Calculations on the etch step (*Ge)SiCl3 + HCl(g) → *GeH + SiCl4(g) (HCl breaking the last Si-Ge back bond; once the site has reacted with 2 Cl2; Ge in place of two of the site's Si neighbours) on (2×1)-reconstructed Si(100) carrying one Cl on every dimer atom (simulation cell with a 1.18 nm² cross-section parallel to the surface) with transition-state theory on rev-vdW-DF2//r2SCAN+rVV10 (remark: r2SCAN+rVV10 missed its lab check on barriers; a higher saddle may lie on the way; a lower path may exist; includes the strain of a crowded layer; other bonds change too) yield a log10 of the rate in s⁻¹ at which a free site reacts over the barrier with the gas at 1 Torr, 25 °C of -4.7, a log10 of the rate in s⁻¹ at which a free site reacts over the barrier with the gas at 1 Torr, 250 °C of -1.3 and a log10 of the rate in s⁻¹ at which a free site reacts over the barrier with the gas at 1 Torr, 600 °C of 0.6. Calculations on the etch step (*O)Si(CH3)3 + SF4(g) → (*O)SiF(CH3)2 + CH3(SF3)(g) (SF4 replacing CH3) on α-cristobalite SiO2(101) with 2.4 OSiMe3 and 2.4 OH per nm² (1.63 nm² cell) with transition-state theory on HSE06-D3(BJ)//r2SCAN+rVV10 (remark: r2SCAN+rVV10 missed its lab check on barriers; a lower path may exist) yield a log10 of the rate in s⁻¹ at which a free site reacts over the barrier with the gas at 1 Torr, 25 °C of -34.6, a log10 of the rate in s⁻¹ at which a free site reacts over the barrier with the gas at 1 Torr, 250 °C of -19.5, a log10 of the rate in s⁻¹ at which a free site reacts over the barrier with the gas at 1 Torr, 600 °C of -11.3, a log10 of the unimolecular rate constant in s⁻¹ at 25 °C, adsorbed state to transition state of -26.6, a log10 of the unimolecular rate constant in s⁻¹ at 250 °C, adsorbed state to transition state of -10.2 and a log10 of the unimolecular rate constant in s⁻¹ at 600 °C, adsorbed state to transition state of -1.4.